Computed values

crystal & space group & system & method & remark & conduction-band effective mass [m₀] & observed \\
\hline
La$_2$ScAlO$_6$ & #87 & biaxially strained by +3% in the (001) plane & DFT-PBE & - & 0.77 & - \\
SnGeN$_2$ & #46 & biaxially strained by -1.5% in the (001) plane & vdW-DF-C09 & - & 0.25 & - \\
Na$_4$SnO$_4$ (sodium orthostannate) & #2 & +1% strain applied along the [001] axis & DFT-PBE & - & 0.38 & - \\
21R-silicon carbide & #160 & biaxially strained by +1.6% in the (10-10) plane & WC & - & 0.45 & unstrained SiC (α, wurtzite, P63mc): electron mass = 0.6 m_e \\
CdZn$_4$Se$_5$ & #119 & [110], [001] shear strain component = +2.25% & DFT-PBE & - & 0.08 & - \\
příbramite (copper antimony diselenide) & - & - & DFT-PBEsol & doubtful & 0.25 & - \\
HfTiN$_2$O & #8 & [100], [010] shear strain component = +1.12% & DFT-PBEsol & doubtful & 1.49 & - \\
In2AlGaS6 & P1 & - & mBJ & - & 0.36 & - \\
Sr2HfTiO6 & P4/mmm & -1% biaxial strain in the (100) plane & DFT-PBEsol & - & 0.59 & - \\
Pb2HfTiO6 & Fm-3m & - & DFT-PBEsol & doubtful & 0.76 & - \\
LaScAl2O6 & P-3m1 & - & DFT-PBE & - & 0.41 & - \\
SrCaS2 & P4/mmm & - & PBEsol+D3 & doubtful & 0.38 & - \\
SiO$_2$ (silicon dioxide) & #227 & pressure: 3 GPa & DFT-PBE & - & 0.60 & SiO2 (amorphous): electron mass = 0.5 m_e (film, tunnelling effective mass, thermally grown thin oxide, Fowler-Nordheim tunnelling) \\
LaLuSi2O7 & C2 & +4.5% shear strain between [100] and [010] & DFT-PBEsol & - & 0.51 & - \\
MgCdZn$_2$O$_4$ & #1 & - & DFT-PBE & doubtful: it relaxed to a cell whose proportions differ from the given one's by over 8% & 0.19 & - \\
ScGa$_3$O$_6$ & #164 & - & DFT-PBE & - & 0.28 & - \\
GaAlN$_2$ & #8 & biaxially strained by -2% in the (001) plane & DFT-PBE & - & 0.25 & - \\
GeSiN$_2$O & #9 & -1% strain applied along the [010] axis & BLYP & - & 0.51 & - \\
YAl5N6 & P3m1 & +1.5% biaxial strain in the (11-20) plane & DFT-PBE & - & 0.35 & - \\
GeSiO$_4$ & #65 & - & DFT-r2SCAN & - & 0.37 & - \\
SnCdO$_2$ & #99 & pressure: 1.5 GPa & PBE+D3(BJ) & - & 0.36 & - \\
Ba2SnTiO6 & P4/mmm & +1% biaxial strain in the (110) plane & DFT-r2SCAN & doubtful & 0.73 & - \\
TiO$_2$ (titania) & #154 & biaxially strained by +1.5% in the (0001) plane & DFT-r2SCAN & - & 1.20 & unstrained TiO2 (anatase, I41/amd): electron mass = 1 m_e (smallest effective mass, slightly oxygen-deficient) \\
CdHg5Te6 & C2 & +3% biaxial strain in the (001) plane & DFT-PBE & - & 0.38 & - \\